pristine Ru(0001), reaction C4H7O2* → C4H7O* + O* at a full inhibitor layer of butanoic acid (bound by nPrCOOH → C4H7O2* + ½ H2; 6.3 per nm²), 1.57 nm² supercell; transition-state theory on optB88-vdW//r2SCAN+rVV10 (remark: r2SCAN+rVV10 missed its lab check on layers' densities and losses; the products may lie far above their lowest places; with estimated vibrations); log10 of the reverse rate constant in s⁻¹ at 250 °C 9.2
pristine Cu(111), reaction Hf(OiPr)4 → C12H27HfO4* + H* (by C-H scission; Hf(OiPr)4 = tetraisopropoxohafnium) at a full inhibitor layer of butanethiol (bound by BuSH → C4H9S* + ½ H2; 6.1 per nm²), less one molecule per cell,, 1.48 nm² surface unit cell, gas-phase pressure of 10 Pa; transition-state theory on rev-vdW-DF2//r2SCAN+rVV10 (remark: not checked against measurements; a surface atom is drawn up, over an unknown barrier; an unconfirmed saddle; with estimated vibrations); log10 of the reverse rate constant in s⁻¹ at 250 °C 8.8
amorphous SiO2 with 4.1 OH per nm², carrying the product of O-H* + Ru(cymene)(chd) → O-Ru(cymene)(chd·H)*, reaction Ru(cymene)(chd·H)* + H2 → RuH(cymene)(chd·H)* + H* (with that H on an atom that held the fragment), 1.45 nm² cell, gas at 10 Pa; transition-state theory on optB88-vdW//r2SCAN+rVV10 (remark: not checked against measurements; a lower path may exist; a product has no bond to the surface, and might desorb; one patch of a glass that a learned potential made; other bonds change too; the precursor's own reaction is doubtful; the slab has a lower form); log10 of the reverse rate constant in s⁻¹ at 250 °C -0.9
amorphous Al₂O₃ with 7.2×10¹⁴ OH/cm², reaction O-H* + RuO4 → O-RuO3(OH)*, 1.11 nm² surface unit cell, gas-phase pressure of 10 Pa; transition-state theory on HSE06-D3(BJ)//r2SCAN+rVV10 (remark: r2SCAN+rVV10 missed its lab check on sticking probabilities; its electronic state is in doubt; one patch of a glass that a learned potential made; the slab has a lower form); log10 of the reverse rate constant in s⁻¹ at 250 °C 5.7
pristine (100) surface of TiN, reaction Mn(EtCp)2 → Mn(EtCp)* + EtCp* (Mn(EtCp)2 = bis(ethylcyclopentadienyl)manganese), 1.16 nm² surface unit cell, gas-phase pressure of 10 Pa; transition-state theory on r2SCAN+rVV10 (remark: this method missed its lab check on sticking probabilities; a higher saddle may lie on the way; a lower path may exist; a structure isn't fully relaxed; crowded by its periodic images); log10 of the reverse rate constant in s⁻¹ at 250 °C 5.0
bare WC(0001), W termination, reaction Hf(NMe2)4 → C8H23HfN4* + H* (by C-H scission; Hf(NMe2)4 = tetrakis(dimethylamido)hafnium) at a full inhibitor layer of (dimethylamino)trimethylsilane (bound by SiMe3(NMe2) → SiC4H12N* + CH3*; 1.1 per nm²), 0.88 nm² surface unit cell, gas-phase pressure of 10 Pa; transition-state theory on optB88-vdW//r2SCAN+rVV10 (remark: not checked against measurements; from a constrained structure, not a true saddle; other bonds change too; with estimated vibrations); log10 of the reverse rate constant in s⁻¹ at 250 °C 4.3
(0001) facet of hexagonal La₂O₃ bearing 10.0 hydroxyl (OH) groups per square nanometer, reaction MoCl5 → MoCl4* + Cl*, 1.20 nm² surface unit cell, gas-phase pressure of 10 Pa; transition-state theory on r2SCAN+rVV10 (remark: this method missed its lab check on sticking probabilities; a higher saddle may lie on the way; a lower path may exist; other bonds change too; the slab has a lower form; the surface has many forms, and lower ones may exist); log10 of the reverse rate constant in s⁻¹ at 250 °C 9.8
OH-terminated a-WO₃ (4.1 OH/nm²) as a model for tungsten native oxide, reaction O-H* + HfCl4 → O-HfCl3* + HCl at a full inhibitor layer of trimethoxy(propyl)silane (bound by Si(nPr)(OMe)3 + H* → SiC5H13O2* + CH4O; 2.0 per nm²), less one molecule per cell,, 1.46 nm² surface unit cell, gas-phase pressure of 10 Pa; transition-state theory on rev-vdW-DF2//r2SCAN+rVV10 (remark: not checked against measurements; an unconfirmed saddle; one patch of a glass that a learned potential made; other bonds change too; with estimated vibrations); log10 of the reverse rate constant in s⁻¹ at 250 °C 7.3
pristine W(110), reaction HfCl4 → HfCl3* + Cl* at a full inhibitor layer of FC6H4NH2 (bound by FC6H4NH2 → C6H5NF* + ½ H2; 2.7 per nm²), less one molecule per cell,, 1.48 nm² surface unit cell, gas-phase pressure of 10 Pa; transition-state theory on optB88-vdW//r2SCAN+rVV10 (remark: not checked against measurements; from a constrained structure, not a true saddle; with estimated vibrations); log10 of the reverse rate constant in s⁻¹ at 250 °C 12.6; base-10 logarithm of the reactive sticking coefficient, 250 °C 0.0
m-ZrO₂(1̄11) hydroxylated with 4.5 bridging OH nm⁻², reaction [C4H10O3P]H* + Hf(NMe2)4 → [C4H10O3P]Hf(NMe2)3* + HNMe2 (Hf(NMe2)4 = tetrakis(dimethylamido)hafnium) at a full inhibitor layer of butylphosphonic acid (bound by BuPO3H2 + OH* → PC4H10O3* + H2O; 4.5 per nm²), less one molecule per cell,, 1.33 nm² surface unit cell, gas-phase pressure of 10 Pa; transition-state theory on optB88-vdW//r2SCAN+rVV10 (remark: not checked against measurements; a chelated product may be lower; the reference layer relaxed to a lower form; the top may be a constrained point on the way into the layer; with estimated vibrations); log10 of the reverse rate constant in s⁻¹ at 250 °C 1.8
distorted cubic TaN(100), bare, reaction HfCp(NMe2)3 → C11H22HfN3* + H* (by C-H scission, on the surface's metal atoms; HfCp(NMe2)3 = (cyclopentadienyl)tris(dimethylamido)hafnium), 1.54 nm² surface unit cell, gas-phase pressure of 10 Pa; transition-state theory on optB88-vdW//r2SCAN+rVV10 (remark: r2SCAN+rVV10 missed its lab check on sticking probabilities; a structure isn't fully relaxed; its electronic state is in doubt; the ideal slab's distortion is peculiar to this cell; with estimated vibrations); log10 of the reverse rate constant in s⁻¹ at 250 °C -3.5; base-10 logarithm of the reactive sticking coefficient, 250 °C 0.0
bare CoSi2(111), ending in a Si-Co-Si trilayer, reaction HfCl4 → HfCl3* + Cl* at a full inhibitor layer of (dimethylamino)trimethylsilane (bound by SiMe3(NMe2) → SiC5H14N* + H*; 2.7 per nm²), less one molecule per cell,, 1.10 nm² cell, gas at 10 Pa; transition-state theory on r2SCAN+rVV10 (remark: not checked against measurements; from a constrained structure, not a true saddle; the top may be a constrained point on the way into the layer; with estimated vibrations); log10 of the reverse rate constant in s⁻¹ at 250 °C 6.6; log10(forward TOF / s⁻¹) at 250 °C, without the back reaction 3.5
bare Ir(111), reaction Ru(EtCp)2 → Ru(EtCp)* + EtCp* (Ru(EtCp)2 = bis(ethylcyclopentadienyl)ruthenium), 1.02 nm² cell, gas at 10 Pa; transition-state theory on optB88-vdW//r2SCAN+rVV10 (remark: r2SCAN+rVV10 missed its lab check on sticking probabilities; a higher saddle may lie on the way; crowded by its periodic images); log10 of the reverse rate constant in s⁻¹ at 250 °C 4.0; base-10 logarithm of the reactive sticking coefficient, 250 °C 0.0
wurtzite-type CoO(0001) surface with a bridging OH coverage of 5.7 nm⁻² (model of the native oxide of Co), reaction MoO2Cl2 → MoO2Cl* + Cl* at a full inhibitor layer of aniline (bound by aniline + OH* → C6H6N* + H2O; 3.6 per nm²), less one molecule per cell,, 1.40 nm² surface unit cell, gas-phase pressure of 10 Pa; transition-state theory on rev-vdW-DF2//r2SCAN+rVV10 (remark: not checked against measurements; from a constrained structure, not a true saddle; its electronic state is in doubt; other bonds change too; the constraint may raise the top; this method nearly closes the oxide's gap; with estimated vibrations); log10 of the reverse rate constant in s⁻¹ at 400 °C 5.2
amorphous MoO3 with 4.1 OH per nm² (a model of molybdenum's native oxide), carrying the product of Ru(cymene)(chd) → Ru(cymene)* + chd, reaction Ru(cymene)* + H2 → RuH(cymene)* + H* (with that H on an atom that held the fragment), 1.46 nm² surface unit cell, gas-phase pressure of 10 Pa; transition-state theory on optB88-vdW//r2SCAN+rVV10 (remark: not checked against measurements; a lower path may exist; from a constrained structure, not a true saddle; one patch of a glass that a learned potential made; the precursor's own reaction is doubtful; with estimated vibrations); log10 of the reverse rate constant in s⁻¹ at 250 °C 12.9
amorphous HfO₂ with 6.7×10¹⁴ OH/cm², reaction O-H* + Hf(OiPr)4 → O-Hf(OiPr)3* + iPrOH (Hf(OiPr)4 = tetraisopropoxohafnium) at a full inhibitor layer of bis(dimethylamino)dimethylsilane (bound by SiMe2(NMe2)2 + H* → SiC4H12N* + C2H7N; 1.7 per nm²), less one molecule per cell,, 1.19 nm² surface unit cell, gas-phase pressure of 10 Pa; transition-state theory on rev-vdW-DF2//r2SCAN+rVV10 (remark: not checked against measurements; one patch of a glass that a learned potential made; with estimated vibrations); log10 of the reverse rate constant in s⁻¹ at 250 °C 8.7; Arrhenius activation energy for desorption of the gaseous product at 250 °C 0.52 eV; log10 of the rate coefficient for desorption of the gaseous product in s⁻¹ at 250 °C 12.4; base-10 logarithm of the reactive sticking coefficient, 250 °C -0.1
clean C54-TiSi₂(001), reaction Ru(PhEt)(Et-chd) → C16H21Ru* + H* (by C-H scission, with further changes of bonds; Ru(PhEt)(Et-chd) = (1-ethyl-1,4-cyclohexadiene)(ethylbenzene)ruthenium), 1.57 nm² surface unit cell, gas-phase pressure of 10 Pa; transition-state theory on r2SCAN+rVV10 (remark: this method missed its lab check on sticking probabilities; a lower path may exist; crowded by its periodic images; other bonds change too; the slab has a lower form); log10 of the reverse rate constant in s⁻¹ at 250 °C 10.8; base-10 logarithm of the reactive sticking coefficient, 250 °C 0.0
a-Si₃N₄ surface bearing 4.3 NH₂ groups and 4.3 NH groups per nm², reaction C8H18O3P* + H2 → OctPO3H2 + H* at a full inhibitor layer of octylphosphonic acid (bound by OctPO3H2 + NH2* → PC8H18O3* + NH3; 4.3 per nm²), 1.16 nm² surface unit cell, gas-phase pressure of 10 Pa; transition-state theory on optB88-vdW//r2SCAN+rVV10 (remark: r2SCAN+rVV10 missed its lab check on layers' densities and losses; its edge-sharing tetrahedra may be unusually reactive; one patch of a glass that a learned potential made; the slab has a lower form); log10 of the reverse rate constant in s⁻¹ at 250 °C -1.3; Arrhenius activation energy for desorption of the gaseous product at 250 °C 2.63 eV; log10 of the rate coefficient for desorption of the gaseous product in s⁻¹ at 250 °C -4.5; base-10 logarithm of the reactive sticking coefficient, 250 °C -30.1
pristine Mo(110), reaction C4H10O3P* → C4H10O2P* + O* at a full inhibitor layer of butylphosphonic acid (bound by BuPO3H2 → PC4H10O3* + ½ H2; 5.9 per nm²), 1.54 nm² supercell; transition-state theory on optB88-vdW//r2SCAN+rVV10 (remark: r2SCAN+rVV10 missed its lab check on layers' densities and losses; a structure isn't fully relaxed; other bonds change too; the products may lie far above their lowest places; with estimated vibrations); log10 of the reverse rate constant in s⁻¹ at 250 °C 0.2
Cu2O(100) with 5.6 bridging OH per nm² (a model of copper's native oxide), carrying the product of O-H* + RuCpEt(CO)2 → O-RuEt(CO)2* + CpH, reaction RuEt(CO)2* + H2 → RuH(CO)2* + C2H6, 1.43 nm² surface unit cell, gas-phase pressure of 10 Pa; transition-state theory on rev-vdW-DF2//r2SCAN+rVV10 (remark: not checked against measurements; a higher saddle may lie on the way; its electronic state is in doubt; the path was followed in a higher electronic state; the precursor's own reaction is doubtful); log10 of the reverse rate constant in s⁻¹ at 250 °C 4.8
amorphous InGaZnO₄ with 6.9×10¹⁴ OH/cm², reaction Ru(PhEt)(Et-chd) → Ru(PhEt)* + Et-chd (Ru(PhEt)(Et-chd) = (1-ethyl-1,4-cyclohexadiene)(ethylbenzene)ruthenium), 1.16 nm² surface unit cell, gas-phase pressure of 10 Pa; transition-state theory on r2SCAN+rVV10 (remark: this method missed its lab check on sticking probabilities; a lower path may exist; one patch of a glass that a learned potential made; the saddle may be that of another motion; the slab has a lower form; with estimated vibrations); log10 of the reverse rate constant in s⁻¹ at 250 °C 5.9; base-10 logarithm of the reactive sticking coefficient, 250 °C -9.6
amorphous-like RuO₂ layer on Ru(0001) with 3.8 surface OH per nm² (modelling Ru's native oxide), reaction MoCl5 → MoCl4* + Cl* at a full inhibitor layer of aniline (bound by aniline + OH* → C6H6N* + H2O; 3.8 per nm²), less one molecule per cell,, 1.57 nm² surface unit cell, gas-phase pressure of 10 Pa; transition-state theory on optB88-vdW//r2SCAN+rVV10 (remark: not checked against measurements; from a constrained structure, not a true saddle; its electronic state is in doubt; one patch of a glass that a learned potential made; with estimated vibrations); log10 of the reverse rate constant in s⁻¹ at 400 °C 8.4; log10(forward TOF / s⁻¹) at 400 °C, without the back reaction 4.1
GaN(0001) with a mixed 3:1 OH:H₂O termination, one group on every top Ga atom, reaction O-H* + MoO2Cl2 → O-MoO2Cl* + HCl, 1.05 nm² surface unit cell, gas-phase pressure of 10 Pa; transition-state theory on HSE06-D3(BJ)//r2SCAN+rVV10 (remark: r2SCAN+rVV10 missed its lab check on sticking probabilities; a lower path may exist; other bonds change too; the polar slab has an unscreened field; the slab has a lower form); log10 of the reverse rate constant in s⁻¹ at 250 °C 10.1; base-10 logarithm of the reactive sticking coefficient, 250 °C -1.2
amorphous Ta₂O₅ with adsorbed O-Ru(EtCp)* (OH density 4.7 per nm²) from the reaction of Ru(EtCp)(dmpd) with O-H* that releases dimethylpentadiene (Hdmpd), reaction Ru(EtCp)* + H2 → RuH(EtCp)* + H* (with that H on an atom that held the fragment), 1.27 nm² surface unit cell, gas-phase pressure of 10 Pa; transition-state theory on rev-vdW-DF2//r2SCAN+rVV10 (remark: not checked against measurements; one patch of a glass that a learned potential made; the precursor's own reaction is doubtful; the slab has a lower form); log10 of the reverse rate constant in s⁻¹ at 250 °C 8.0